Simulation summary

r2SCAN+rVV10 run on pinchite (Hg5O4Cl2) finished: calculated direct band gap = 0.67 eV
r2SCAN+U run on Tl2NiMn2O6 (space group R-3) finished: ΔEf = -1.5 eV atom⁻¹